First-principles data

MgSc$_2$Se$_4$ (magnesium scandium selenide) (R$\bar{3}$m) by rVV10 → wavenumber of the lowest-lying optical phonon at the Brillouin zone centre (negative if imaginary) 24.58 cm-1
Pd$_3$CdCa$_8$ (P422) by PBEsol → wavenumber of the lowest-lying optical phonon at the Brillouin zone centre (negative if imaginary) 25.08 cm-1